First-principles data

Formula	Symmetry	System	Theory	Result
Li<sub>7</sub>Pb<sub>2</sub>	Cmmm	Cd replacing Pb (next to 13 Li and 1 Pb), 1 in 8	r2SCAN+rVV10	density of states within about 0.4 eV of the Fermi energy 0.192 states/eV per atom
HfZr<sub>2</sub>MoB<sub>8</sub>	Pmmm	-	PBEsol	density of states within about 0.4 eV of the Fermi energy 0.246 states/eV per atom; Hill-averaged shear modulus G<sub>H</sub> 228.5 GPa; polycrystalline Young's modulus (Hill) 534.6 GPa; ν<sub>VRH</sub> 0.170